Calculated properties

Compound; Symmetry; System; Theory; Remark; Result
the gas-phase dissociative electron attachment e⁻ + PHBr → PH + Br⁻; -; -; PBE0-D3(BJ)//ωB97X-D3(BJ); not checked against measurements; thermodynamic threshold (T = 0 K) -0.44 eV
a-InGaO (In:Ga = 1:1); -; "Ga atom (bonded to 4 O; 3.52 Å from the defect) at interstitial H (charge +1; as a hydroxyl; nearest metals In at 2.6 Å, Ga at 2.8 Å, In at 2.8 Å, Ga at 3.0 Å and Ga at 3.0 Å)"; HSE06 on r2SCAN geometries; "such values missed their lab check; a learned potential made the glass"; ⁷¹Ga quadrupole coupling C_Q (eQV_zz/h) 18.9 MHz
amorphous Al2O3 with 7.2 OH per nm²; -; "reaction [C4H12NSi]* + Mo(PhEt)2 → [C4H12NSi]Mo(PhEt)* + PhEt (Mo(PhEt)2 = bis(ethylbenzene)molybdenum) at a full inhibitor layer of bis(dimethylamino)dimethylsilane (bound by SiMe2(NMe2)2 + H* → SiC4H12N* + C2H7N; 1.8 per nm²), 1.11 nm² cell"; HSE06-D3(BJ)//r2SCAN+rVV10; "not checked against measurements; crowded by its periodic images; from a constrained structure, not a true saddle; one patch of a glass that a learned potential made; the slab has a lower form"; activation barrier from the adsorbed state 2.31 eV
CaSi (calcium silicide); Cmcm, no. 63; 0.2 at.% Si-rich; r2SCAN + dilute-defect thermodynamics; "this method missed its lab check on diffusion in compounds; uses lower magnetic states in which it wasn't relaxed"; "effective activation energy of Ca vacancy diffusion along the c axis at 300 °C (formation + migration) 1.48 eV; effective activation energy of Si vacancy diffusion along the c axis at 300 °C (formation + migration) 3.25 eV; total effective activation energy Q_c for diffusion parallel to the c axis by the Ca antisite/vacancy defect pair at 300 °C, sum of formation and migration terms 8.96 eV; Q_2V,eff (∥ c, 300 °C), E_f,2V + E_m,2V 3.49 eV; effective diffusion activation energy, interstitial Ca, c direction, 300 °C, including formation and migration contributions 6.28 eV"
CH3O adsorbed on Si/Ti-terminated Ti5Si3(0001); -; -; optB88-vdW//rev-vdW-DF2; "the same calculation in rev-vdW-DF2 missed its lab check; the program warned about an electronic state"; formation energy relative to CH4(g), H2O(g) and H2(g) -1.56 eV
Ge-H hydrolysis of GeH(GeH3)(OH)-H by H2O (Ge cluster model, aqueous); -; direct pathway with no adduct intermediate, in pure water, 3 extra water molecules treated explicitly; PBE0-D3(BJ)/SMD//B3LYP-D4; "this method missed its lab check; the change with temperature is unreliable; ωB97M-V's barriers for Ge and SiGe are far above those from measured etch rates"; "log10 of the pseudo-first-order Eyring rate constant per bond in s⁻¹ at 80 °C in pure water -10.7; log10 of the pseudo-first-order Eyring rate constant per bond in s⁻¹ at 160 °C in pure water -7.9"
zinc-blende GaAs; F-43m; vacancy of Ga, charge -2, spin 1/2, about C3v symmetry, nucleus: Ga with 4 As at 2.45 to 2.46 Å, 6.21 Å from the atom with the most spin, mean of 3 alike; HSE06; "sensitive to the k-mesh; the isotropic part lacks core polarization"; "principal value of A(⁶⁹Ga) closest to zero 1.22 MHz; intermediate-magnitude principal value of the ⁶⁹Ga hyperfine tensor 1.75 MHz; ⁶⁹Ga A-tensor eigenvalue of largest magnitude 9.88 MHz"
a-GaZnO (Ga:Zn = 1:5); -; "Zn atom (bonded to 4 O; 2.64 Å from the defect) at interstitial H (charge -1; as a hydroxyl; nearest metals Zn at 2.4 Å, Zn at 2.4 Å, Zn at 2.6 Å, Zn at 2.6 Å and Zn at 2.7 Å)"; LAK on r2SCAN geometries; "such values missed their lab check; a learned potential made the glass; metals trap two of the electrons, and in HSE06 such forms are almost never as stable as charge +1; includes a lasting rearrangement of the glass; the sign means little, as η is near 1"; ⁶⁷Zn quadrupolar coupling constant C_Q 25.8 MHz
amorphous In-Zn oxide (In:Zn = 1:2); -; Zn atom (bonded to 4 O at 1.97 to 2.04 Å) (the higher in coupling of 2 such), defect-free, quenched sample 2; r2SCAN with semicore states; "such values missed their lab check; a learned potential made the glass"; ⁶⁷Zn quadrupolar coupling constant C_Q 9.7 MHz
amorphous form of Ga2O3; -; "Ga atom (neighbours O at 1.87, 1.91, 1.96, 1.97 and 1.99 Å; nearest metal Ga at 2.87 Å; 6.83 Å from the defect) at an O vacancy holding two H (charge +1; as one H on metal and a hydroxyl; the missing O was bonded to 3 Ga; nearest metals Ga at 2.0 Å, Ga at 2.2 Å, Ga at 2.6 Å, Ga at 2.7 Å and Ga at 2.9 Å)"; HSE06 on r2SCAN geometries; "not checked against measurements; a learned potential made the glass; this method's Ga and In couplings were 30 to 70% too small in two measured radicals; the isotropic part lacks core polarization; this form is never the stable one in HSE06"; "isotropic hyperfine parameter for ⁶⁹Ga 72.7 MHz; principal ⁶⁹Ga hyperfine coupling constant of smallest magnitude 70.6 MHz; ⁶⁹Ga hyperfine principal value (intermediate in magnitude) 70.7 MHz; largest-magnitude principal component of the gallium-69 hyperfine interaction 76.7 MHz"
low-density amorphous InGaZnO4 (5.53 g/cm³); -; "O atom (of a hydroxyl; neighbours Zn at 1.98 Å (which has 4 O), In at 2.15 Å (5 O), In at 2.49 Å (6 O); H at 1.020 Å; 1.02 Å from the defect) at interstitial H (charge +1; as a hydroxyl; nearest metals Zn at 2.3 Å, Ga at 2.5 Å, In at 2.6 Å, Zn at 2.8 Å and In at 2.9 Å)"; LAK on r2SCAN geometries; "such values missed their lab check; a learned potential made the glass"; "electric quadrupole coupling constant C_Q of the O-17 nucleus -3.49 MHz; quadrupole asymmetry parameter η 0.67"
splitting of the IrCl adsorbate into iridium and chlorine adatoms on the silicon-terminated (011) face of IrSi (unit-cell edges b < a < c); -; -; r2SCAN+rVV10//rev-vdW-DF2; this method puts whole depositions too far uphill; ΔE_rxn (species adsorbed separately) 0.04 eV
amorphous In-Ga oxide (In:Ga = 3:1); -; "H atom (of a hydroxyl; nearest O at 0.972 and 2.53 Å; its O has In at 2.15 Å (which has 6 O), In at 2.19 Å (5 O)) at interstitial H (charge -1; as a hydroxyl; nearest metals In at 2.6 Å, In at 2.6 Å, In at 3.2 Å, Ga at 3.2 Å and In at 3.3 Å)"; HSE06 on r2SCAN geometries; "such values missed their lab check, which had only other elements; a learned potential made the glass; it may ionize in a larger cell; metals trap two of the electrons, and in HSE06 such forms are almost never as stable as charge +1"; "²H quadrupolar coupling constant (C_Q) 0.286 MHz; quadrupole asymmetry parameter η 0.04"
Ge-I; -; fluorine-vacancy pair (F_i–V_Ge), at the measured lattice, charge -2, spin 1/2, about C1 symmetry, nucleus: Ge with 3 Ge at 2.47 to 2.54 Å and 1 F at 2.75 Å, 3.24 Å from the atom with the most spin; r2SCAN on HSE06 geometries; "probably depends on the cell's size; sensitive to the k-mesh; the isotropic part lacks core polarization"; "a_iso(⁷³Ge) -175 MHz; anisotropic ⁷³Ge hyperfine coupling constant b (A∥ = a + 2b) -5.26 MHz"
the gas-phase reaction GaH2(OH) → GaH2 + OH; -; -; ωB97M-V//PBE0-D3(BJ); not checked against measurements; "bond dissociation enthalpy (BDE) at 298 K 447.7 kJ mol⁻¹; reaction Gibbs free energy at 298 K and 1 bar 404 kJ mol⁻¹; reaction Gibbs free energy at 500 K and 1 bar 375 kJ mol⁻¹; reaction Gibbs free energy at 700 K and 1 bar 345 kJ mol⁻¹"
clean (100)-oriented TiN surface; -; "surface Ti atom (bonded to 5 N, and to N of the adsorbate; level with the adsorbate-free surface's top heavy atom; one of 3 alike) beside adsorbed atomic N, surface concentration Γ = 0.86 nm⁻²"; r2SCAN+rVV10; a bond of the surface opens; "minimum bond distance r_min(Ti–N) 2.02 Å; maximum Ti–N bond length 2.16 Å; Ti–N bond length to the adsorbate 2.19 Å"
bare m-HfO2(001) surface; -; ordered monolayer of the carboxylic acid C5H10O2 (R-COOH → RCOO* + H*, R = butyl, H* on a surface anion); optB88-vdW on rev-vdW-DF2 geometries; "this kind of calculation missed its lab check; at one density or more, includes a rearrangement of the surface"; surface density that minimises the energy per molecule, of the two values 2.53 and 3.79 2.53 molecules/nm²
Sc substituting for Al at the Σ5 (310)[001] symmetric tilt grain boundary in L12 Al3Sc; -; substituting for Al 1.9 Å from the boundary plane, one antisite atom per 1.06 nm²; r2SCAN; not checked against measurements; segregation energy E_seg (zero: solute substituting in bulk Al3Sc, negative: bound) -0.55 eV
the gas-phase reaction Ir(C5Me5)(chd) + H2 → IrH(chd) + C5Me5H; -; chd: 1,3-cyclohexadiene; CCSD(T)//PBE0-D3(BJ); not checked against measurements; enthalpy change of the reaction at 298 K 264.2 kJ mol⁻¹
clean GaAs(111)A-(2×2) surface; -; neutral Al atom on Ga's site, lateral cell area of 1.66 nm²; ωB97M-V//r2SCAN+rVV10; r2SCAN+rVV10 missed its lab check; "segregation energy from the fifth atomic layer to the top atomic layer (negative if favourable) 0.25 eV; segregation energy, E(atomic layer 3) − E(atomic layer 5) -0.02 eV"
amorphous SiBCN with 8% H (modelled as Si28B24N54C8H10); -; one CO2 molecule, at one cell's lowest site, centred 2.78 Å from the nearest atom of the undisturbed glass, closest contact O to H 2.20 Å; rev-vdW-DF2 on r2SCAN+rVV10 geometries; "not checked against measurements; the glass is a bond-switching model; for the intact gas, which may also react with the glass"; solution energy E_sol (gas-phase reference, negative = bound) -0.44 eV
the reaction H2O* + O* → 2 OH* on Ru(0001); -; -; optB88-vdW//rev-vdW-DF2; not checked against measurements; ΔE_rxn (species adsorbed separately) 0.21 eV
β-Si3N4; P63/m; B on Si's site next to a vacancy of N, charge +1, spin 1/2, on the N site with 3 Si at a mean 1.73 Å, about Cs symmetry, nucleus: N with 3 Si at 1.70 to 1.76 Å, 1.7 Å from the atom with the most spin, mean of 2 alike; DD-PBE0 on HSE06 geometries; this charge is never the stable one; "isotropic hyperfine parameter A_iso of ¹⁴N 6.54 MHz; axial part b of the ¹⁴N hyperfine interaction (A∥ = a_iso + 2b) 1.47 MHz; ¹⁴N quadrupole coupling constant e²qQ/h -2.30 MHz; Voronoi spin population of the atom 0.026 electrons"
wurtzite Al0.67Sc0.33N alloyed with Mg and Hf at 2.08% and 2.08% of the cation sites, respectively; -; unstressed single-domain crystal, disorder represented by a single Al30Sc16HfMgN48 quasirandom cell; r2SCAN; not checked against measurements; "piezoelectric stress constant e33 2.50 C/m2; piezoelectric stress constant e31 -0.70 C/m2; piezoelectric stress constant e15 -0.22 C/m2; e31,f piezoelectric coefficient of a substrate-clamped film -2.31 C/m2"
reaction SiOFBr⁺(g) → SiOBr⁺(g) + F(g); -; -; ωB97M-V//ωB97X-D3(BJ); not checked against measurements; energy of dissociation at 0 K 4.24 eV
c-Si; -; substitutional iron (FeSi), q = 0, S = 2, approx. Cs point group; DD-PBE0 on HSE06 geometries; -; "net spin magnetization summed over all Fe sites 3.32 electrons; net spin magnetization summed over all Si sites 0.68 electrons"
Nb; Im-3m, no. 229; under uniaxial tension along [110], all other stress components relaxed; r2SCAN; "the structure may change to another form before the highest stress; past the first instability in r2SCAN"; length of the most stretched Nb–Nb bond at 45% tensile strain 3.713 Å
wurtzite Al0.67Sc0.33N with B on 16.7% of the cation sites; -; (0001) film at -2% biaxial strain, one quasi-random Al24Sc16B8N48 cell, single domain; r2SCAN+rVV10; not checked against measurements; "piezoelectric stress constant e33 1.77 C/m2; piezoelectric stress constant e31 -0.71 C/m2; piezoelectric stress constant e15 -0.34 C/m2; e31,f piezoelectric coefficient of a substrate-clamped film -1.62 C/m2"
Mo(NtBu)2(NMe2)2 adsorbed on bare β-Mo2N(001); -; molecularly adsorbed at 0.69 per nm²; r2SCAN+rVV10; the surface is metastable, as it has a lower form; "surface deformation energy 1.28 eV; adsorbate deformation energy 6.39 eV; interaction energy of the deformed adsorbate and surface -13.41 eV; ΔE_c,nl on adsorption (nonlocal dispersion term) -1.86 eV"
4H-SiC; P6_3mc, no. 186; oxygen-boron pair (OC–BC), 4H polytype, charge 0, spin 1/2, on the hexagonal site of C and the quasi-cubic site of C, about Cs symmetry, nucleus: Si with 4 C at 1.86 to 1.89 Å, 2.9 Å from the atom with the most spin, mean of 2 alike; DD-PBE0 on HSE06 geometries; -; Voronoi spin population of the atom 0.026 electrons
the aqueous equilibrium [WO2(OH)2(H2O)2] + C2H6O2 ⇌ [WO2(C2H5O2)(OH)(H2O)] + 2 H2O; -; ligand, in any protonation state: ethylene glycol; ωB97M-V/SMD//B3LYP-D4 with 12 explicit outer waters; not checked against measurements, and ωB97M-V/SMD's mean absolute error on binding constants is 1.8 log units; "log K value for the reaction at 25 °C 5.3; standard reaction Gibbs energy at 25 °C -30.0 kJ mol⁻¹"
slab of Pca2_1 HfO2(001) in contact on both sides with the Co face of short-circuited CoSi2(001) electrodes; -; monodomain ferroelectric 8 cation layers thick, CoSi2 (CaF2 structure) constrained to its in-plane lattice, abrupt interfaces, polarization with respect to Fm-3m fluorite; LDA on r2SCAN+rVV10 geometries; "not checked against measurements; the electrode is strained by up to 5.6%"; through-thickness electric field in the film (positive along P, negative against it) 6.4 MV/cm